r²SCAN+rVV10 predicts that PdAuSe₄ [P2/m] has a calculated density of 7.85 g cm⁻³, a decomposition energy (negative if stable) of -8 meV per atom, an energy of cohesion of 3.35 eV/atom and a N(E_F) of 0.40 per eV per atom.

r2SCAN meta-GGA predicts that Y₂NbVO₈ [I4̄] has a calculated density of 5.13 g cm⁻³, a decomposition energy (negative if stable) of 20 meV per atom and an energy of cohesion of 6.86 eV/atom.

r2SCAN meta-GGA gives VRu₃Ir₂ [P6̄2m] a calculated density of 14.99 g cm⁻³, a decomposition energy (negative if stable) of 48 meV per atom, an energy of cohesion of 6.54 eV/atom and a N(E_F) of 0.56 per eV per atom.

r²SCAN+rVV10 predicts that LiGeSiN₃ [Cc] has a calculated density of 4.10 g cm⁻³ and an energy of cohesion of 5.03 eV/atom.

r2SCAN meta-GGA gives magnesium tantalate (MgTa₂O₆) [Pbcn] a calculated density of 7.92 g cm⁻³, a decomposition energy (negative if stable) of 7 meV per atom and an energy of cohesion of 6.99 eV/atom.

r2SCAN meta-GGA predicts that CsSc₃Ta₂W₂O₁₆ [P2/c] has a calculated density of 6.70 g cm⁻³, a decomposition energy (negative if stable) of 22 meV per atom and an energy of cohesion of 6.83 eV/atom.

r2SCAN meta-GGA predicts that Ga₁₂O₁₇ [P6₃mc] has a calculated density of 5.26 g cm⁻³, a decomposition energy (negative if stable) of 67 meV per atom and an energy of cohesion of 4.77 eV/atom.

r²SCAN+rVV10 predicts that ReGaSi [Fdd2] has a calculated density of 11.64 g cm⁻³, a decomposition energy (negative if stable) of 139 meV per atom and an energy of cohesion of 5.49 eV/atom.

r2SCAN meta-GGA predicts that Zr2Cd3 [I4/mmm] has a calculated density of 8.07 g cm⁻³, a decomposition energy (negative if stable) of 2 meV per atom, an energy of cohesion of 3.06 eV/atom and a N(E_F) of 0.53 per eV per atom.

r²SCAN+rVV10 gives Sr₃TiN₃H [Cmcm] a calculated density of 4.37 g cm⁻³, a decomposition energy (negative if stable) of 153 meV per atom and an energy of cohesion of 4.52 eV/atom.

r2SCAN meta-GGA predicts that Gd2MgHfO6 [P21/m] has a calculated density of 8.20 g cm⁻³, a decomposition energy (negative if stable) of 35 meV per atom and an energy of cohesion of 6.90 eV/atom.

r²SCAN+rVV10 predicts that Pt₉Si₂As₆ [Fm3̄m] has a calculated density of 11.65 g cm⁻³, a decomposition energy (negative if stable) of 239 meV per atom, an energy of cohesion of 5.24 eV/atom and a N(E_F) of 0.49 per eV per atom.

r²SCAN+rVV10 predicts that Na₃AuTe₂Br₁₂ [P1̄] has a calculated density of 4.45 g cm⁻³, a decomposition energy (negative if stable) of 30 meV per atom and an energy of cohesion of 2.48 eV/atom.

r2SCAN meta-GGA predicts that Ba₅Ru₄O₁₅ [R3̄m] has a calculated density of 6.26 g cm⁻³, a decomposition energy (negative if stable) of -9 meV per atom and an energy of cohesion of 5.32 eV/atom.

r2SCAN meta-GGA gives Sc2ZrN [Immm] a calculated density of 4.41 g cm⁻³, a decomposition energy (negative if stable) of 106 meV per atom, an energy of cohesion of 5.63 eV/atom and a N(E_F) of 0.77 per eV per atom.

r2SCAN meta-GGA predicts that Li₁₇MnN₆ [Immm] has a calculated density of 1.61 g cm⁻³, a decomposition energy (negative if stable) of 41 meV per atom and an energy of cohesion of 2.89 eV/atom.

r²SCAN+rVV10 predicts that K₆Ba₆In₅AlP₁₂ [P2/c] has a calculated density of 3.76 g cm⁻³, a decomposition energy (negative if stable) of 26 meV per atom and an energy of cohesion of 3.44 eV/atom.

r2SCAN meta-GGA gives ordered K₀.₅Na₀.₅Si [I4₁/acd] a calculated density of 1.86 g cm⁻³, a decomposition energy (negative if stable) of 72 meV per atom and an energy of cohesion of 2.86 eV/atom.

r2SCAN meta-GGA predicts that BaAgIn4 [Cmcm] has a calculated density of 7.16 g cm⁻³, a decomposition energy (negative if stable) of 56 meV per atom, an energy of cohesion of 2.79 eV/atom and a N(E_F) of 0.32 per eV per atom.

r²SCAN+rVV10 gives 2H-BaNiO3 [P63/mmc] a calculated density of 6.24 g cm⁻³ and an energy of cohesion of 5.16 eV/atom.

r2SCAN meta-GGA gives Pt₅Hg₂AlSi₇ [R3m] a calculated density of 10.33 g cm⁻³, a decomposition energy (negative if stable) of 62 meV per atom, an energy of cohesion of 4.85 eV/atom and a N(E_F) of 0.26 per eV per atom.

r²SCAN+rVV10 gives Pt₂AuSb₂Te₄ [P3̄m1] a calculated density of 10.02 g cm⁻³, a decomposition energy (negative if stable) of 60 meV per atom, an energy of cohesion of 3.80 eV/atom and a N(E_F) of 0.33 per eV per atom.

r2SCAN meta-GGA gives BaTi₂AlO [P4/nmm] a calculated density of 4.96 g cm⁻³, a decomposition energy (negative if stable) of 355 meV per atom, an energy of cohesion of 4.57 eV/atom and a N(E_F) of 0.55 per eV per atom.

vdW-DF-cx gives WMoTe4 [Pmma] a calculated density of 8.84 g cm⁻³ and a decomposition energy (negative if stable) of 10 meV per atom.

r²SCAN+rVV10 predicts that Li2ZnSnS4 [C2/m] has a calculated density of 3.12 g cm⁻³ and an energy of cohesion of 3.59 eV/atom. In the lab, Li2ZnSnS4 (phase not stated) shows a density of 3.173 g/cm³ (calculated from X-ray cell).

r2SCAN meta-GGA gives KCu3S2 [P-3m1] a calculated density of 3.49 g cm⁻³, a decomposition energy (negative if stable) of -14 meV per atom and an energy of cohesion of 3.67 eV/atom. In the lab, KCu3S2 (CsAg3S2 type, C2/m) shows a density of 4.46 g/cm³ (X-ray density, X-ray diffraction).

r²SCAN+rVV10 gives In4GaAs5 [I-4] a calculated density of 5.58 g cm⁻³, a decomposition energy (negative if stable) of 6 meV per atom and an energy of cohesion of 3.26 eV/atom.

r2SCAN meta-GGA predicts that AlIr₂O₆ [Pbcn] has a calculated density of 9.38 g cm⁻³, a decomposition energy (negative if stable) of 118 meV per atom, an energy of cohesion of 5.34 eV/atom and a N(E_F) of 0.38 per eV per atom.

r2SCAN meta-GGA gives Li₃LaN₂ [I4̄2d] a calculated density of 3.87 g cm⁻³, a decomposition energy (negative if stable) of 127 meV per atom and an energy of cohesion of 3.72 eV/atom.

r2SCAN meta-GGA gives YHf2ZrN5 [Cmcm] a calculated density of 8.85 g cm⁻³, a decomposition energy (negative if stable) of -26 meV per atom and an energy of cohesion of 7.09 eV/atom.

r2SCAN meta-GGA predicts that Ca₂YPt₂ [R3̄] has a calculated density of 7.43 g cm⁻³, a decomposition energy (negative if stable) of 30 meV per atom, an energy of cohesion of 4.93 eV/atom and a N(E_F) of 0.49 per eV per atom.

r²SCAN+U+rVV10 gives Sr₃CuNb₂O₉ [C2/m] a calculated density of 5.67 g cm⁻³ and a decomposition energy (negative if stable) of 5 meV per atom.